DFT results

formula  symmetry  case  theory  remark  V_rel [Å^3]  dE_f/dε for biaxial strain in the (110) plane, tension positive [meV/%]  ∂E_form/∂ε for [100] uniaxial loading with free lateral relaxation, tensile strain positive [meV/%]
niobium  Im-3m, #229  substitutional rhenium dopant (ReNb)  RPBE  the same calculation in PBEsol missed its lab check  -4.5  24  14